When KTlBr2 (space group P4/mmm, no. 123) is calculated with HSE06 hybrid DFT (remark: doubtful: it includes the strain energy of another functional's geometry), the ΔH_mix relative to KBr (Fm-3m) and TlBr (Fm-3m) is -4.462 meV/atom.